DFT results

With r2SCAN meta-GGA, we obtain for the europium platinum hydride EuPtH₃ [Pm3̄m] a bulk modulus B0 of 111 GPa.
Calculations on the barium silver phosphide BaAgP [P6₃/mmc] with r2SCAN+rVV10 yield a bulk modulus B0 of 59 GPa.